{"compound": "nonpolar layered hexagonal AlN with its layers held flat and silicon substituting for 4.17% of the cations and carbon for 4.17% of the anions", "system": "fully relaxed, single Al46Si2C2N46 SQS", "method": "r2SCAN+rVV10", "effective coordination number of Al": 4.7, "mean bond length of Al [Å]": 1.947, "effective coordination number of Si": 4.1, "mean bond length of Si [Å]": 1.841, "effective coordination number of N": 4.6, "mean bond length of N [Å]": 1.942}
{"compound": "Cu(dmap)2(ads) → Cu(CH3N(CH3)CH2C(CH3)O)(dmap)(ads) + H(ads) on θ-CuAl2(001) with Al termination and 5.5 C2H5/nm² preadsorbed", "system": "1.83 nm² cell, dmap: 1-dimethylamino-2-propoxide", "method": "harmonic transition-state theory on optB88-vdW//rev-vdW-DF2", "remark": "the same calculation in rev-vdW-DF2 missed its lab check on clean surfaces' barriers; the surface itself rearranges; the layer rearranges into a higher form than its reference, and a lower one may exist; may be too fast, as any rise to the separated fragments isn't counted", "log10 of the reaction probability per collision from the gas (300 °C, if the layer doesn't block it)": -15.2}